DFT results

Formula; Case; Method; Remark; O 1s BE shift (initial state only) vs. mean O BE of the defect-free film [eV]; Defect-induced initial-state shift in the O 1s binding energy of the same atom [eV]
InGaZnO4 (amorphous, low density, 5.53 g/cm³); "O atom (bonded to 1 In and 3 Zn; 2.37 Å from the defect) at an O vacancy holding one H (charge -1; as H on metal; the missing O was bonded to 1 In, 1 Ga and 2 Zn; nearest metals Zn at 1.9 Å, Ga at 1.9 Å, In at 2.3 Å, Zn at 2.4 Å and Ga at 3.5 Å)"; r²SCAN; "not checked against measurements; a learned potential made the glass; it may ionize in a larger cell; metals trap two of the electrons, and in HSE06 such forms are almost never as stable as charge +1; without the cell's charged background, about 0.2 eV higher per unit of positive charge; with the core hole its sign may differ"; 0.28; 0.24